{"compound": "La₆BiO₁₂", "space_group": "R-3", "system": "point defect Cl_{O} (next to 1 Bi), 1 of 24 replaced", "method": "GGA-PBEsol", "ΔE_sub [eV]": -0.17}
{"compound": "Sr₃Ga₃Ge₂TaO₁₄", "space_group": "P321", "system": "point defect Pb_{Ga}, 1 of 6 replaced", "method": "GGA-PBEsol", "ΔE_sub [eV]": 3.75}
{"compound": "W₃MoS₅Te₃", "space_group": "P3m1", "system": "point defect Bi_{Te} (site 1 of 3), 1 of 9 replaced", "method": "r2SCAN+rVV10", "ΔE_sub [eV]": 1.03}
{"compound": "Pt₇ZnSi₂", "space_group": "I4/mmm", "system": "point defect Ag_{Pt} (11-fold site), 1 of 21 replaced", "method": "GGA-PBEsol", "remark": "doubtful: it relaxed to a cell whose proportions differ from the given one's by over 8%", "ΔE_sub [eV]": 0.71}
{"compound": "BiAs₃Se₆", "space_group": "P2₁/m", "system": "point defect Br_{Se} (site 2 of 6), 1 of 24 replaced", "method": "LDA", "remark": "doubtful: it includes the strain energy of another functional's geometry", "ΔE_sub [eV]": -0.50}
{"compound": "CaY₂Pd", "space_group": "P4/mmm", "system": "point defect Sc_{Y}, 1 of 16 replaced", "method": "r²SCAN", "ΔE_sub [eV]": 0.18}
{"compound": "V3W", "space_group": "P4/mmm", "system": "Mo substituting for W, 1 in 8", "method": "HSE06", "ΔE_sub [eV]": -0.12}
{"compound": "La5As4Sb", "space_group": "Immm", "system": "Ge substituting for As (site 1 of 2), 1 in 12", "method": "BEEF-vdW", "ΔE_sub [eV]": 2.11}